Simulation summary

According to r2SCAN, Sr2Pd6InSi [C2/m] has an interband ε2 at 0.5 eV of 51, an interband ε2 at 0.75 eV of 35, an interband ε2 at 1 eV of 22, an interband ε2 at 1.25 eV of 18, an interband ε2 at 1.5 eV of 15 and an interband ε2 at 2 eV of 16.

According to r2SCAN+rVV10, Gd2SbI2 [P-3m1, trigonal] has a real permittivity ε′ at 633 nm of 12 and an imaginary part of the dielectric function at 633 nm of 6.0.

According to r2SCAN, Pd4Au3Zn2 [C2/m] has a ρλ figure of merit along the worst transport axis of 17.5 ×10⁻¹⁶ Ω m².

According to r2SCAN, YO [R-3m] (remark: metallic, and in good metals electrons carry most of the heat) has a B/G ratio of 2.17, a longitudinal acoustic velocity of 6.15 km/s, a vt of 3.29 km/s, a mean sound speed of 3.67 km/s, a characteristic Debye temperature Θ of 417 K and an amorphous limit of the lattice thermal conductivity of 1.0 W/m·K.

According to r2SCAN+rVV10, SrBaSb [F-43m, cubic] has a ΔHf of -1.0 eV per atom.

At the r2SCAN+rVV10 level, ZnLa3N [R-3c, rhombohedral] shows an occupation n_5d per La atom of 2.1, a band center ε_5d − EF of occupied La states of -1.64 eV, an occupation n_4f per La atom of 0.2, a band center ε_4f − EF of occupied La states of -1.93 eV, an occupation n_3d per Zn atom of 9.9 and a band center ε_3d − EF of occupied Zn states of -6.96 eV.

According to r2SCAN, Cr8N [P4_2/mnm, tetragonal] has a cell volume per atom of 12 A^3/atom.

At the r2SCAN level, IrCeLiH6 [F-43m, cubic] shows a cell volume per atom of 10 A^3/atom.

According to r2SCAN+rVV10, KPbPu2Cl8 [Pmmm] has a Pu-site μ_spin magnitude (incl. SOC) of 4.99 Bohr magnetons and a total ms (with SOC) of 10.70 μB per formula unit.

According to r2SCAN, SnCuAg2S4 [I-4, tetragonal] has an incompressibility of 66 GPa.

According to r2SCAN, the 155Gd Mössbauer spectrum of Gd5Co2O12 [P1] has a mean isomer shift δ with respect to a source in SmPd3 of 0.49 mm/s.

According to r2SCAN+U+rVV10, Rb2CaMnI6 [R-3] has a magnetic moment per atom of 0.0 μB/atom.